DFT results

At the HSEsol level, the (001) facet of Ti2Zr2C3 (C2/m, no. 12) (film 10.5 angstroms in thickness) (remark: doubtful: it includes the strain energy of another functional's geometry) shows a surface energy of 2.34 J/m².
At the SevenNet-l3i5 (machine-learned potential) level, the (110) facet of GaAg2PdF6 (P-1, no. 2) (film 12.9 angstroms in thickness) (remark: doubtful: the cells may differ in a second way, such as a distortion that only some of them made, so their differences needn't come from the stated change) shows a surface energy of 0.31 J/m².
According to HSE06, the (110) surface of Hf3GaN (Cmcm) (6.4 Å film) (remark: doubtful: it includes the strain energy of another functional's geometry) has a surface energy of 2.30 J/m².
At the PET-OMat-S (machine-learned potential) level, the (100) facet of Al3Au3La (Pmmn, no. 59) (film 8.8 angstroms in thickness) shows a surface energy of 1.00 J/m².
According to EAM (force field), the (001) facet of Pt4Co3Fe2 (C2/m, no. 12) (film 22.5 angstroms in thickness) has a surface energy of 2.64 J/m².
According to PET-OMAD-S (machine-learned potential), the (100) facet of Hg3BeTe4 (I-42m, no. 121) (film 9.4 angstroms in thickness) has a surface energy of 0.44 J/m².
According to PET-MAD-S 1.6 (machine-learned potential), the (101) facet of Hg2SiTe4 (I-42m, no. 121) (film 16.7 angstroms in thickness) has a surface energy of 0.16 J/m².
According to PET-MAD-S 1.6 (machine-learned potential), the (10-10) surface of CaY2Cu6 (P6/mmm) (12.5 Å film) has a surface energy of 1.37 J/m².
According to PBEsol, the (10-10) surface of ScZr2N3 (P-3m1) (11.1 Å film) has a surface energy of 3.32 J/m².
According to PBEsol+D3(BJ), the (010) surface of InAlPSb (Cc) (4.2 Å film) (remark: doubtful: it includes the strain energy of another functional's geometry) has a surface energy of 0.77 J/m².
At the PBEsol level, the (010) facet of RhMgSi2 (Cmcm, no. 63) (film 8.9 angstroms in thickness) shows a surface energy of 1.30 J/m².
According to SevenNet-l3i5 (machine-learned potential), the (100) surface of InGa4As5 (I-4m2) (6.1 Å film) has a surface energy of 0.54 J/m².